Simulation summary

compound  space group  case  method  result
wurtzite HgS  -  Cu_Hg defect, substituted fraction x = 1/18  PET-OMat-S (machine-learned potential)  energy of substitution 0.13 eV
In7As6Sb  I-4m2, #119  neutral As_In defect (site 4 of 4), 28-atom simulation cell  HSE06+D3(BJ)-ATM  theoretical width of the largest electronic gap close to EF 0.214 eV; theoretical HOMO-LUMO gap 0.214 eV